First-principles data

Pb4TeS2Se [Pmmm]; DFT-HSE06 (remark: doubtful: it includes the strain energy of another functional's geometry); energy of mixing from Pb4S3Se and Pb4Te3Se in the Pmmm structure: 43.38 meV/atom